Calculated properties

Formula	System	Theory	Remark	Preferred charge state for a Fermi level at the valence band top of amorphous InGaZn₄O₇ [e]	q at E_F = E_CBM of amorphous InGaZn₄O₇ [e]
Ga_Hf near the a-HfO₂/a-InGaZn₄O₇ interface	d = 6.0 Å from interface 2 into a-HfO₂, local coordination 6 × O	TASK	one site in one model; shallow levels aren't counted	1	-1
N_O near the a-Al₂O₃/a-InGaZn₄O₇ interface	layer: amorphous Al₂O₃, distance from interface 1: 0.8 Å, bonded atoms: 2 Al + 1 Zn	HSE06	one site in one model; shallow levels aren't counted	1	-1